Relaxed structures from a DFT study of Ag at the Σ9 (114)[1-10] symmetric tilt grain boundary in fcc Rh

They can include metastable forms and reference structures, such as a clean host or a free molecule. Learned potentials proposed many of the starting structures, and made any amorphous part.

A periodic cell (AgRh215), relaxed in r2SCAN with the first 32 atoms held:
216
Lattice="10.7498 0 0 5.3749 11.4019 0 0 0 24.5042" pbc="T T T"
Rh 3.359 2.843 0.064
Rh 6.047 2.843 0.064
Rh 8.734 2.843 0.064
Rh 11.422 2.843 0.064
Rh 6.047 10.683 0.658
Rh 8.734 10.683 0.658
Rh 11.422 10.683 0.658
Rh 14.109 10.683 0.658
Rh 3.359 6.33 1.08
Rh 6.047 6.33 1.08
Rh 8.734 6.33 1.08
Rh 11.422 6.33 1.08
Rh 2.016 1.375 1.727
Rh 4.703 1.375 1.727
Rh 7.39 1.375 1.727
Rh 10.078 1.375 1.727
Rh 3.359 7.076 22.777
Rh 6.047 7.076 22.777
Rh 8.734 7.076 22.777
Rh 11.422 7.076 22.777
Rh 2.016 0.629 23.424
Rh 4.703 0.629 23.424
Rh 7.39 0.629 23.424
Rh 10.078 0.629 23.424
Rh 4.703 4.982 23.847
Rh 7.39 4.982 23.847
Rh 10.078 4.982 23.847
Rh 12.766 4.982 23.847
Rh 4.703 8.544 24.44
Rh 7.39 8.544 24.44
Rh 10.078 8.544 24.44
Rh 12.766 8.544 24.44
Rh 2.015 4.122 2.222
Rh 4.702 4.123 2.223
Rh 7.39 4.122 2.223
Rh 10.077 4.122 2.224
Rh 6.045 8.624 2.239
Rh 8.733 8.624 2.239
Rh 11.422 8.625 2.24
Rh 14.107 8.625 2.24
Rh 6.045 11.06 3.195
Rh 8.736 11.06 3.196
Rh 11.422 11.062 3.199
Rh 14.108 11.062 3.199
Rh 4.703 6.622 3.372
Rh 7.391 6.623 3.373
Rh 10.078 6.622 3.372
Rh 12.765 6.622 3.373
Rh 3.359 2.266 3.839
Rh 6.048 2.267 3.839
Rh 8.733 2.266 3.839
Rh 11.422 2.266 3.839
Rh 4.703 9.163 4.443
Rh 7.39 9.164 4.443
Rh 10.077 9.163 4.443
Rh 12.765 9.165 4.447
Rh 3.358 4.724 4.646
Rh 6.047 4.723 4.644
Rh 8.732 4.723 4.644
Rh 11.421 4.724 4.646
Rh 2.016 0.372 5.321
Rh 4.71 0.372 5.322
Rh 7.391 0.372 5.328
Rh 10.071 0.373 5.321
Rh 6.044 7.22 5.624
Rh 8.737 7.219 5.624
Rh 11.422 7.226 5.626
Rh 14.108 7.226 5.626
Rh 2.015 2.844 6.129
Rh 4.707 2.849 6.114
Rh 7.39 2.845 6.124
Rh 10.074 2.849 6.114
Rh 6.046 9.872 6.626
Rh 8.735 9.872 6.626
Rh 11.42 9.875 6.634
Rh 14.111 9.875 6.634
Rh 4.705 5.323 6.916
Rh 7.39 5.32 6.919
Rh 10.076 5.323 6.915
Rh 12.765 5.322 6.92
Rh 0.664 0.968 7.566
Rh 3.368 0.969 7.567
Rh 6.045 0.97 7.6
Rh 8.737 0.97 7.6
Rh 4.705 7.936 7.812
Rh 7.391 7.923 7.809
Rh 10.077 7.936 7.812
Rh 12.766 7.933 7.812
Rh 6.045 3.426 8.399
Rh 8.736 3.426 8.399
Rh 3.369 3.451 8.373
Rh 11.412 3.451 8.374
Rh 7.391 10.438 8.87
Rh 10.065 10.489 8.894
Rh 12.765 10.478 8.884
Rh 15.465 10.489 8.894
Rh 6.045 6.025 9.047
Rh 8.735 6.025 9.047
Rh 3.36 6.04 9.053
Rh 11.42 6.04 9.053
Rh 7.391 1.575 10.021
Rh 6.046 8.457 10.018
Rh 8.737 8.457 10.018
Rh 11.422 8.477 10.017
Rh 14.111 8.477 10.017
Ag 2.016 1.554 10.068
Rh 4.761 1.575 10.061
Rh 10.021 1.575 10.061
Rh 4.694 4.307 10.513
Rh 7.391 4.311 10.517
Rh 10.088 4.307 10.513
Rh 12.766 4.34 10.533
Rh 6.037 10.703 11.226
Rh 8.745 10.702 11.227
Rh 11.423 10.764 11.184
Rh 14.108 10.763 11.185
Rh 3.361 6.413 11.592
Rh 6.046 6.397 11.583
Rh 8.734 6.397 11.583
Rh 11.419 6.413 11.591
Rh 3.366 2.899 12.236
Rh 6.043 2.878 12.206
Rh 8.737 2.877 12.206
Rh 11.413 2.898 12.235
Rh 4.699 8.533 12.333
Rh 7.39 8.523 12.337
Rh 10.08 8.532 12.334
Rh 12.764 8.549 12.325
Rh 2.015 0.729 12.913
Rh 4.699 0.735 12.905
Rh 7.389 0.735 12.903
Rh 10.081 0.735 12.905
Rh 7.39 5.085 13.347
Rh 12.765 5.092 13.348
Rh 4.706 5.098 13.355
Rh 10.074 5.098 13.355
Rh 6.045 10.031 13.978
Rh 8.734 10.031 13.978
Rh 11.421 10.04 13.972
Rh 14.108 10.04 13.972
Rh 2.016 2.789 14.507
Rh 4.707 2.789 14.508
Rh 7.391 2.788 14.502
Rh 10.074 2.789 14.508
Rh 6.048 7.285 14.497
Rh 8.734 7.285 14.497
Rh 11.421 7.292 14.491
Rh 14.11 7.292 14.49
Rh 4.703 0.348 15.45
Rh 7.39 0.348 15.447
Rh 10.077 0.348 15.449
Rh 2.015 0.344 15.454
Rh 3.358 4.789 15.64
Rh 6.048 4.788 15.64
Rh 8.733 4.788 15.64
Rh 11.423 4.789 15.64
Rh 4.702 9.145 16.098
Rh 7.391 9.144 16.099
Rh 10.08 9.145 16.098
Rh 12.766 9.144 16.095
Rh 3.36 2.241 16.705
Rh 6.047 2.241 16.703
Rh 8.734 2.241 16.703
Rh 11.421 2.241 16.705
Rh 4.702 6.685 16.911
Rh 7.39 6.685 16.912
Rh 10.077 6.685 16.912
Rh 12.764 6.686 16.91
Rh 6.045 11.03 17.581
Rh 8.734 11.029 17.581
Rh 11.422 11.029 17.581
Rh 14.108 11.029 17.581
Rh 2.016 4.183 17.886
Rh 4.704 4.183 17.887
Rh 7.391 4.181 17.888
Rh 10.078 4.183 17.887
Rh 6.046 8.558 18.382
Rh 8.735 8.558 18.382
Rh 11.422 8.557 18.381
Rh 14.108 8.557 18.381
Rh 2.015 1.526 18.884
Rh 4.703 1.525 18.884
Rh 7.39 1.525 18.884
Rh 10.076 1.525 18.884
Rh 3.36 6.085 19.183
Rh 6.047 6.085 19.182
Rh 8.734 6.085 19.182
Rh 11.421 6.085 19.183
Rh 7.391 10.43 19.854
Rh 10.078 10.429 19.855
Rh 12.766 10.429 19.855
Rh 15.453 10.429 19.856
Rh 3.359 3.466 20.065
Rh 6.046 3.466 20.065
Rh 8.734 3.466 20.066
Rh 11.421 3.466 20.065
Rh 4.701 7.971 20.662
Rh 7.389 7.972 20.662
Rh 10.077 7.971 20.662
Rh 12.764 7.971 20.662
Rh 0.671 0.921 21.134
Rh 3.358 0.921 21.134
Rh 6.046 0.921 21.134
Rh 8.734 0.921 21.134
Rh 4.702 5.362 21.309
Rh 7.39 5.363 21.309
Rh 10.078 5.362 21.309
Rh 12.765 5.362 21.31
Rh 2.015 2.924 22.267
Rh 4.702 2.924 22.267
Rh 7.39 2.924 22.267
Rh 10.078 2.924 22.267
Rh 6.045 9.823 22.282
Rh 8.733 9.823 22.282
Rh 11.421 9.823 22.282
Rh 14.108 9.823 22.283

A periodic cell (AgRh215), relaxed in r2SCAN with the first 32 atoms held:
216
Lattice="10.7498 0 0 5.3749 11.4019 0 0 0 24.5042" pbc="T T T"
Rh 3.359 2.843 0.064
Rh 6.047 2.843 0.064
Rh 8.734 2.843 0.064
Rh 11.422 2.843 0.064
Rh 6.047 10.683 0.658
Rh 8.734 10.683 0.658
Rh 11.422 10.683 0.658
Rh 14.109 10.683 0.658
Rh 3.359 6.33 1.08
Rh 6.047 6.33 1.08
Rh 8.734 6.33 1.08
Rh 11.422 6.33 1.08
Rh 2.016 1.375 1.727
Rh 4.703 1.375 1.727
Rh 7.39 1.375 1.727
Rh 10.078 1.375 1.727
Rh 3.359 7.076 22.777
Rh 6.047 7.076 22.777
Rh 8.734 7.076 22.777
Rh 11.422 7.076 22.777
Rh 2.016 0.629 23.424
Rh 4.703 0.629 23.424
Rh 7.39 0.629 23.424
Rh 10.078 0.629 23.424
Rh 4.703 4.982 23.847
Rh 7.39 4.982 23.847
Rh 10.078 4.982 23.847
Rh 12.766 4.982 23.847
Rh 4.703 8.544 24.44
Rh 7.39 8.544 24.44
Rh 10.078 8.544 24.44
Rh 12.766 8.544 24.44
Rh 2.014 4.123 2.223
Rh 4.702 4.123 2.224
Rh 7.389 4.123 2.224
Rh 10.077 4.122 2.223
Rh 6.046 8.624 2.238
Rh 8.732 8.625 2.238
Rh 11.42 8.625 2.238
Rh 14.109 8.625 2.238
Rh 6.047 11.061 3.194
Rh 8.735 11.063 3.196
Rh 11.422 11.064 3.197
Rh 14.109 11.063 3.196
Rh 4.704 6.624 3.373
Rh 7.39 6.624 3.373
Rh 10.078 6.622 3.372
Rh 12.765 6.622 3.372
Rh 3.36 2.267 3.842
Rh 6.047 2.269 3.841
Rh 8.734 2.267 3.841
Rh 11.422 2.267 3.842
Rh 4.701 9.168 4.443
Rh 7.392 9.168 4.443
Rh 10.077 9.167 4.437
Rh 12.765 9.167 4.437
Rh 3.36 4.726 4.648
Rh 6.046 4.728 4.648
Rh 8.733 4.726 4.648
Rh 11.421 4.726 4.649
Rh 2.014 0.38 5.326
Rh 4.703 0.381 5.325
Rh 7.391 0.381 5.325
Rh 10.08 0.38 5.326
Rh 6.047 7.229 5.627
Rh 8.735 7.226 5.622
Rh 11.422 7.229 5.624
Rh 14.109 7.225 5.622
Rh 2.014 2.849 6.12
Rh 10.079 2.849 6.121
Rh 4.703 2.853 6.12
Rh 7.39 2.852 6.12
Rh 6.047 9.875 6.623
Rh 8.73 9.876 6.617
Rh 11.422 9.878 6.621
Rh 14.113 9.876 6.617
Rh 4.704 5.328 6.919
Rh 7.389 5.328 6.919
Rh 10.075 5.323 6.918
Rh 12.768 5.323 6.918
Rh 0.672 0.976 7.601
Rh 3.358 0.98 7.599
Rh 6.047 0.971 7.61
Rh 8.736 0.98 7.599
Rh 4.704 7.939 7.813
Rh 7.391 7.939 7.813
Rh 10.078 7.937 7.807
Rh 12.766 7.936 7.807
Rh 3.355 3.446 8.394
Rh 6.047 3.447 8.395
Rh 8.739 3.446 8.394
Rh 11.422 3.45 8.402
Rh 10.056 10.462 8.846
Rh 12.788 10.462 8.846
Rh 7.393 10.481 8.878
Rh 15.45 10.481 8.878
Rh 11.421 6.03 9.05
Rh 3.36 6.04 9.051
Rh 6.047 6.044 9.054
Rh 8.733 6.04 9.051
Rh 2.018 1.577 10.024
Rh 4.685 1.647 9.963
Rh 7.409 1.646 9.963
Rh 10.076 1.576 10.025
Rh 11.423 8.429 10.006
Rh 6.047 8.481 10.022
Rh 8.742 8.48 10.021
Rh 14.103 8.48 10.021
Rh 4.706 4.328 10.526
Rh 7.388 4.328 10.526
Rh 10.075 4.316 10.523
Rh 12.769 4.316 10.523
Ag 11.422 10.826 11.148
Rh 6.047 10.797 11.164
Rh 8.696 10.765 11.188
Rh 14.147 10.765 11.187
Rh 3.36 6.406 11.591
Rh 6.047 6.415 11.597
Rh 8.733 6.406 11.591
Rh 11.421 6.408 11.6
Rh 6.046 2.827 12.181
Rh 3.363 2.854 12.187
Rh 8.73 2.855 12.188
Rh 11.421 2.858 12.19
Rh 4.701 8.545 12.326
Rh 7.391 8.545 12.326
Rh 10.073 8.527 12.337
Rh 12.77 8.526 12.337
Rh 2.008 0.724 12.926
Rh 10.084 0.724 12.926
Rh 4.674 0.733 12.965
Rh 7.419 0.733 12.965
Rh 4.703 5.071 13.333
Rh 7.391 5.071 13.333
Rh 10.078 5.07 13.338
Rh 12.766 5.071 13.338
Rh 6.046 10.024 13.98
Rh 8.733 10.029 13.977
Rh 11.421 10.009 13.995
Rh 14.109 10.029 13.977
Rh 2.016 2.781 14.498
Rh 4.704 2.788 14.503
Rh 7.39 2.788 14.503
Rh 10.078 2.781 14.498
Rh 6.048 7.279 14.475
Rh 8.735 7.279 14.5
Rh 11.422 7.275 14.483
Rh 14.11 7.279 14.501
Rh 2.014 0.338 15.458
Rh 4.706 0.335 15.467
Rh 7.388 0.335 15.467
Rh 10.079 0.338 15.458
Rh 3.357 4.783 15.632
Rh 6.047 4.777 15.629
Rh 8.737 4.783 15.632
Rh 11.422 4.781 15.632
Rh 4.704 9.136 16.099
Rh 7.391 9.136 16.099
Rh 10.076 9.134 16.108
Rh 12.769 9.134 16.108
Rh 3.358 2.237 16.701
Rh 6.047 2.236 16.704
Rh 8.735 2.236 16.701
Rh 11.422 2.236 16.701
Rh 4.703 6.677 16.905
Rh 7.388 6.677 16.905
Rh 10.077 6.676 16.911
Rh 12.764 6.676 16.911
Rh 6.046 11.022 17.586
Rh 8.731 11.023 17.588
Rh 11.421 11.022 17.589
Rh 14.111 11.022 17.588
Rh 2.016 4.177 17.883
Rh 4.703 4.179 17.882
Rh 7.391 4.178 17.882
Rh 10.078 4.177 17.883
Rh 6.047 8.551 18.382
Rh 8.734 8.552 18.384
Rh 11.421 8.55 18.385
Rh 14.109 8.552 18.384
Rh 2.015 1.524 18.883
Rh 4.702 1.523 18.884
Rh 7.39 1.523 18.884
Rh 10.077 1.523 18.883
Rh 3.361 6.08 19.18
Rh 6.047 6.08 19.179
Rh 8.733 6.08 19.18
Rh 11.422 6.079 19.181
Rh 7.391 10.426 19.86
Rh 10.078 10.425 19.861
Rh 12.766 10.425 19.861
Rh 15.454 10.426 19.859
Rh 3.359 3.464 20.064
Rh 6.046 3.464 20.063
Rh 8.734 3.464 20.064
Rh 11.421 3.465 20.064
Rh 4.702 7.968 20.663
Rh 7.389 7.968 20.663
Rh 10.076 7.967 20.663
Rh 12.764 7.967 20.663
Rh 0.671 0.92 21.134
Rh 3.359 0.92 21.134
Rh 6.046 0.919 21.133
Rh 8.734 0.92 21.134
Rh 4.703 5.361 21.309
Rh 7.39 5.361 21.309
Rh 10.077 5.361 21.309
Rh 12.765 5.361 21.309
Rh 2.015 2.923 22.266
Rh 4.702 2.923 22.266
Rh 7.39 2.923 22.266
Rh 10.077 2.923 22.266
Rh 6.046 9.823 22.283
Rh 8.732 9.822 22.284
Rh 11.421 9.822 22.285
Rh 14.109 9.823 22.284

A periodic cell (AgRh215), relaxed in r2SCAN with the first 32 atoms held:
216
Lattice="10.7498 0 0 5.3749 11.4019 0 0 0 24.5042" pbc="T T T"
Rh 3.359 2.843 0.064
Rh 6.047 2.843 0.064
Rh 8.734 2.843 0.064
Rh 11.422 2.843 0.064
Rh 6.047 10.683 0.658
Rh 8.734 10.683 0.658
Rh 11.422 10.683 0.658
Rh 14.109 10.683 0.658
Rh 3.359 6.33 1.08
Rh 6.047 6.33 1.08
Rh 8.734 6.33 1.08
Rh 11.422 6.33 1.08
Rh 2.016 1.375 1.727
Rh 4.703 1.375 1.727
Rh 7.39 1.375 1.727
Rh 10.078 1.375 1.727
Rh 3.359 7.076 22.777
Rh 6.047 7.076 22.777
Rh 8.734 7.076 22.777
Rh 11.422 7.076 22.777
Rh 2.016 0.629 23.424
Rh 4.703 0.629 23.424
Rh 7.39 0.629 23.424
Rh 10.078 0.629 23.424
Rh 4.703 4.982 23.847
Rh 7.39 4.982 23.847
Rh 10.078 4.982 23.847
Rh 12.766 4.982 23.847
Rh 4.703 8.544 24.44
Rh 7.39 8.544 24.44
Rh 10.078 8.544 24.44
Rh 12.766 8.544 24.44
Rh 2.014 4.124 2.224
Rh 4.702 4.123 2.222
Rh 7.389 4.122 2.223
Rh 10.077 4.124 2.225
Rh 6.046 8.625 2.237
Rh 8.733 8.624 2.237
Rh 11.42 8.624 2.238
Rh 14.108 8.624 2.237
Rh 6.047 11.063 3.195
Rh 8.736 11.062 3.194
Rh 11.422 11.061 3.193
Rh 14.108 11.062 3.194
Rh 4.703 6.623 3.372
Rh 7.39 6.623 3.372
Rh 10.078 6.623 3.373
Rh 12.765 6.623 3.373
Rh 3.359 2.268 3.841
Rh 6.047 2.267 3.841
Rh 8.735 2.268 3.841
Rh 11.421 2.271 3.84
Rh 4.702 9.166 4.438
Rh 7.391 9.166 4.438
Rh 10.078 9.167 4.44
Rh 12.764 9.167 4.44
Rh 3.358 4.728 4.649
Rh 6.046 4.727 4.647
Rh 8.733 4.727 4.649
Rh 11.421 4.728 4.651
Rh 2.016 0.382 5.32
Rh 4.702 0.381 5.323
Rh 7.391 0.381 5.323
Rh 10.078 0.382 5.32
Rh 6.047 7.232 5.625
Rh 8.734 7.227 5.624
Rh 11.421 7.228 5.626
Rh 14.109 7.227 5.624
Rh 2.015 2.855 6.121
Rh 4.704 2.855 6.119
Rh 7.389 2.855 6.118
Rh 10.078 2.855 6.121
Rh 6.047 9.881 6.617
Rh 8.734 9.878 6.618
Rh 11.421 9.881 6.621
Rh 14.108 9.878 6.618
Rh 4.705 5.326 6.918
Rh 7.388 5.326 6.918
Rh 10.077 5.326 6.922
Rh 12.765 5.326 6.922
Rh 0.672 0.978 7.586
Rh 3.364 0.976 7.585
Rh 6.047 0.98 7.594
Rh 8.73 0.975 7.585
Rh 4.701 7.94 7.808
Rh 7.393 7.94 7.808
Rh 10.079 7.943 7.809
Rh 12.765 7.943 7.809
Rh 3.361 3.434 8.402
Rh 6.047 3.443 8.401
Rh 8.732 3.434 8.402
Rh 11.421 3.437 8.42
Rh 7.39 10.477 8.867
Rh 10.08 10.483 8.872
Rh 12.762 10.483 8.872
Rh 15.452 10.477 8.867
Rh 3.368 6.05 9.05
Rh 8.725 6.05 9.05
Rh 11.421 6.043 9.052
Rh 6.047 6.053 9.053
Rh 2.036 1.562 9.941
Rh 10.059 1.56 9.941
Rh 4.705 1.584 10.017
Rh 7.39 1.584 10.018
Rh 6.048 8.496 10.017
Rh 8.734 8.486 10.014
Rh 11.422 8.478 10.014
Rh 14.11 8.486 10.014
Rh 4.706 4.334 10.521
Rh 7.389 4.334 10.52
Rh 10.043 4.357 10.508
Rh 12.801 4.356 10.508
Rh 6.047 10.822 11.163
Rh 8.732 10.79 11.159
Rh 11.421 10.777 11.168
Rh 14.111 10.79 11.159
Rh 3.364 6.423 11.598
Rh 6.047 6.428 11.598
Rh 8.729 6.423 11.598
Rh 11.421 6.407 11.593
Ag 11.421 2.823 12.125
Rh 3.416 2.85 12.188
Rh 8.676 2.85 12.188
Rh 6.046 2.852 12.184
Rh 4.702 8.566 12.315
Rh 7.39 8.566 12.315
Rh 10.079 8.558 12.315
Rh 12.762 8.558 12.315
Rh 2.041 0.686 12.943
Rh 4.706 0.705 12.918
Rh 7.386 0.705 12.918
Rh 10.051 0.686 12.942
Rh 4.703 5.078 13.339
Rh 7.391 5.078 13.339
Rh 10.07 5.111 13.36
Rh 12.774 5.111 13.36
Rh 6.046 10.021 13.987
Rh 8.736 10.017 13.992
Rh 11.421 10.017 13.987
Rh 14.106 10.016 13.992
Rh 2.029 2.78 14.507
Rh 4.702 2.777 14.496
Rh 7.391 2.777 14.497
Rh 10.065 2.78 14.507
Rh 6.047 7.276 14.477
Rh 8.731 7.292 14.499
Rh 11.422 7.276 14.483
Rh 14.114 7.292 14.499
Rh 2.015 0.338 15.464
Rh 4.704 0.336 15.457
Rh 7.39 0.336 15.457
Rh 10.078 0.339 15.464
Rh 3.362 4.782 15.633
Rh 6.047 4.778 15.632
Rh 8.732 4.782 15.633
Rh 11.422 4.771 15.627
Rh 4.704 9.131 16.104
Rh 7.391 9.131 16.104
Rh 10.079 9.133 16.103
Rh 12.766 9.133 16.103
Rh 3.364 2.235 16.704
Rh 6.047 2.235 16.7
Rh 8.73 2.235 16.704
Rh 11.422 2.239 16.701
Rh 4.704 6.675 16.913
Rh 7.388 6.675 16.913
Rh 10.078 6.674 16.91
Rh 12.764 6.674 16.91
Rh 6.046 11.021 17.588
Rh 8.734 11.021 17.589
Rh 11.421 11.02 17.586
Rh 14.108 11.021 17.588
Rh 2.017 4.176 17.885
Rh 4.705 4.177 17.885
Rh 7.389 4.177 17.885
Rh 10.077 4.176 17.885
Rh 11.421 8.55 18.386
Rh 6.046 8.551 18.384
Rh 8.735 8.551 18.385
Rh 14.108 8.55 18.385
Rh 2.014 1.522 18.884
Rh 4.699 1.525 18.878
Rh 7.393 1.525 18.877
Rh 10.078 1.522 18.884
Rh 3.36 6.079 19.181
Rh 6.047 6.08 19.184
Rh 8.734 6.079 19.181
Rh 11.422 6.078 19.181
Rh 7.391 10.425 19.86
Rh 10.079 10.426 19.858
Rh 12.766 10.426 19.859
Rh 15.453 10.425 19.861
Rh 3.359 3.464 20.065
Rh 6.046 3.461 20.066
Rh 8.734 3.464 20.065
Rh 11.421 3.463 20.064
Rh 4.702 7.967 20.665
Rh 7.389 7.967 20.664
Rh 10.076 7.968 20.664
Rh 12.764 7.968 20.664
Rh 0.671 0.919 21.134
Rh 3.36 0.92 21.133
Rh 6.046 0.919 21.133
Rh 8.732 0.92 21.133
Rh 4.702 5.36 21.31
Rh 7.39 5.36 21.31
Rh 10.078 5.36 21.309
Rh 12.764 5.36 21.309
Rh 2.015 2.923 22.267
Rh 4.702 2.922 22.266
Rh 7.39 2.923 22.266
Rh 10.077 2.923 22.267
Rh 6.046 9.822 22.285
Rh 8.733 9.823 22.283
Rh 11.421 9.824 22.285
Rh 14.108 9.823 22.283

A periodic cell (AgRh215), relaxed in r2SCAN with the first 32 atoms held:
216
Lattice="10.7498 0 0 5.3749 11.4019 0 0 0 24.5042" pbc="T T T"
Rh 3.359 2.843 0.064
Rh 6.047 2.843 0.064
Rh 8.734 2.843 0.064
Rh 11.422 2.843 0.064
Rh 6.047 10.683 0.658
Rh 8.734 10.683 0.658
Rh 11.422 10.683 0.658
Rh 14.109 10.683 0.658
Rh 3.359 6.33 1.08
Rh 6.047 6.33 1.08
Rh 8.734 6.33 1.08
Rh 11.422 6.33 1.08
Rh 2.016 1.375 1.727
Rh 4.703 1.375 1.727
Rh 7.39 1.375 1.727
Rh 10.078 1.375 1.727
Rh 3.359 7.076 22.777
Rh 6.047 7.076 22.777
Rh 8.734 7.076 22.777
Rh 11.422 7.076 22.777
Rh 2.016 0.629 23.424
Rh 4.703 0.629 23.424
Rh 7.39 0.629 23.424
Rh 10.078 0.629 23.424
Rh 4.703 4.982 23.847
Rh 7.39 4.982 23.847
Rh 10.078 4.982 23.847
Rh 12.766 4.982 23.847
Rh 4.703 8.544 24.44
Rh 7.39 8.544 24.44
Rh 10.078 8.544 24.44
Rh 12.766 8.544 24.44
Rh 2.014 4.125 2.224
Rh 4.7 4.121 2.224
Rh 7.389 4.12 2.227
Rh 10.078 4.121 2.225
Rh 6.045 8.624 2.239
Rh 8.734 8.624 2.239
Rh 11.421 8.624 2.238
Rh 14.107 8.624 2.239
Rh 6.047 11.062 3.197
Rh 8.735 11.061 3.197
Rh 11.423 11.061 3.196
Rh 14.108 11.062 3.196
Rh 4.702 6.622 3.373
Rh 7.391 6.623 3.372
Rh 10.079 6.622 3.373
Rh 12.765 6.623 3.374
Rh 3.358 2.268 3.84
Rh 6.044 2.265 3.846
Rh 8.736 2.265 3.846
Rh 11.422 2.268 3.84
Rh 4.702 9.166 4.44
Rh 7.39 9.168 4.44
Rh 10.079 9.166 4.441
Rh 12.765 9.164 4.442
Rh 6.047 4.727 4.645
Rh 8.733 4.727 4.645
Rh 3.357 4.727 4.653
Rh 11.423 4.727 4.653
Rh 2.016 0.381 5.324
Rh 4.701 0.375 5.326
Rh 7.39 0.377 5.325
Rh 10.08 0.375 5.326
Rh 6.048 7.224 5.624
Rh 8.733 7.225 5.624
Rh 11.422 7.224 5.627
Rh 14.108 7.225 5.627
Rh 10.072 2.85 6.112
Rh 2.015 2.852 6.125
Rh 4.709 2.85 6.112
Rh 7.39 2.85 6.119
Rh 6.042 9.87 6.622
Rh 8.738 9.87 6.622
Rh 11.422 9.879 6.624
Rh 14.108 9.879 6.624
Rh 4.704 5.323 6.924
Rh 7.39 5.323 6.921
Rh 10.076 5.322 6.924
Rh 12.765 5.321 6.945
Rh 0.675 0.969 7.6
Rh 3.356 0.97 7.6
Rh 6.047 0.976 7.596
Rh 8.735 0.976 7.596
Rh 4.704 7.937 7.809
Rh 7.391 7.941 7.808
Rh 10.077 7.937 7.808
Rh 12.766 7.936 7.812
Rh 3.39 3.43 8.367
Rh 6.052 3.434 8.4
Rh 8.729 3.434 8.4
Rh 11.391 3.429 8.367
Rh 7.39 10.464 8.868
Rh 10.079 10.486 8.877
Rh 12.765 10.486 8.877
Rh 15.451 10.485 8.877
Rh 6.05 6.042 9.054
Rh 8.73 6.042 9.055
Rh 3.381 6.063 9.054
Rh 11.399 6.063 9.054
Rh 2.016 1.506 9.995
Rh 4.695 1.599 10.023
Rh 7.391 1.575 10.024
Rh 10.088 1.599 10.022
Rh 6.047 8.479 10.013
Rh 8.736 8.479 10.013
Rh 11.424 8.488 10.013
Rh 14.108 8.488 10.014
Rh 4.755 4.322 10.534
Rh 7.391 4.327 10.53
Rh 10.026 4.321 10.534
Ag 12.766 4.305 10.534
Rh 6.044 10.774 11.172
Rh 8.737 10.774 11.172
Rh 11.422 10.786 11.169
Rh 14.108 10.786 11.169
Rh 3.378 6.445 11.611
Rh 6.048 6.425 11.601
Rh 8.732 6.425 11.601
Rh 11.402 6.445 11.611
Rh 3.396 2.835 12.214
Rh 6.051 2.844 12.201
Rh 8.729 2.844 12.202
Rh 11.384 2.835 12.214
Rh 4.709 8.567 12.318
Rh 7.389 8.566 12.318
Rh 10.07 8.567 12.318
Rh 12.764 8.566 12.315
Rh 2.015 0.726 12.9
Rh 4.706 0.707 12.922
Rh 7.39 0.708 12.92
Rh 10.073 0.708 12.922
Rh 4.703 5.072 13.335
Rh 7.39 5.073 13.338
Rh 10.078 5.073 13.336
Rh 12.765 5.114 13.354
Rh 6.047 10.025 13.983
Rh 8.733 10.026 13.983
Rh 11.421 10.025 13.985
Rh 14.109 10.025 13.985
Rh 2.016 2.794 14.48
Rh 4.707 2.779 14.504
Rh 7.391 2.778 14.5
Rh 10.074 2.779 14.504
Rh 6.048 7.282 14.481
Rh 8.734 7.283 14.481
Rh 11.421 7.287 14.489
Rh 14.111 7.288 14.49
Rh 2.015 0.348 15.445
Rh 4.702 0.338 15.458
Rh 7.391 0.339 15.458
Rh 10.079 0.338 15.458
Rh 3.36 4.782 15.633
Rh 6.047 4.783 15.631
Rh 8.734 4.783 15.631
Rh 11.421 4.782 15.633
Rh 4.705 9.137 16.105
Rh 7.391 9.142 16.101
Rh 10.078 9.137 16.104
Rh 12.766 9.137 16.105
Rh 3.359 2.238 16.699
Rh 6.047 2.237 16.703
Rh 8.734 2.237 16.703
Rh 11.422 2.238 16.699
Rh 4.703 6.678 16.907
Rh 7.389 6.68 16.904
Rh 10.076 6.678 16.907
Rh 12.764 6.677 16.908
Rh 6.048 11.026 17.583
Rh 8.731 11.027 17.583
Rh 11.421 11.024 17.586
Rh 14.109 11.024 17.586
Rh 2.016 4.178 17.883
Rh 4.703 4.178 17.883
Rh 7.391 4.179 17.881
Rh 10.078 4.178 17.882
Rh 6.047 8.553 18.382
Rh 8.734 8.553 18.382
Rh 11.421 8.552 18.383
Rh 14.109 8.552 18.383
Rh 2.015 1.525 18.881
Rh 4.702 1.524 18.882
Rh 7.39 1.522 18.884
Rh 10.078 1.524 18.882
Rh 3.36 6.08 19.18
Rh 6.047 6.081 19.179
Rh 8.734 6.081 19.179
Rh 11.422 6.08 19.18
Rh 7.391 10.427 19.857
Rh 10.078 10.427 19.857
Rh 12.766 10.426 19.858
Rh 15.454 10.427 19.858
Rh 3.359 3.465 20.064
Rh 6.047 3.465 20.063
Rh 8.733 3.465 20.063
Rh 11.421 3.465 20.064
Rh 4.702 7.968 20.663
Rh 7.389 7.969 20.662
Rh 10.076 7.968 20.663
Rh 12.764 7.968 20.663
Rh 0.671 0.921 21.134
Rh 3.358 0.921 21.133
Rh 6.045 0.92 21.133
Rh 8.734 0.92 21.133
Rh 4.703 5.361 21.308
Rh 7.39 5.361 21.309
Rh 10.077 5.361 21.308
Rh 12.765 5.361 21.309
Rh 2.015 2.924 22.266
Rh 4.702 2.924 22.266
Rh 7.39 2.923 22.266
Rh 10.077 2.924 22.266
Rh 6.046 9.823 22.283
Rh 8.733 9.823 22.283
Rh 11.42 9.822 22.282
Rh 14.108 9.823 22.282
